[HSE06] Cs1 H2 I1 (#59): strong-absorption onset (α = 10 μm⁻¹) = 5.854 eV, reflectance R at λ = 589 nm = 6.476 %, n at 589 nm = 1.683, optical constant k at λ = 589 nm = 0.000, n at 193 nm = 2.292, optical constant k at λ = 193 nm = 0.852
[HSE06] Ca1 Co6 Sb4 (#187), neutral vacancy on the Co sublattice (10-fold site), pure-element reservoirs, 33-atom supercell (remark: doubtful: it includes the strain energy of another functional's geometry): defect formation enthalpy ΔHf = -0.58 eV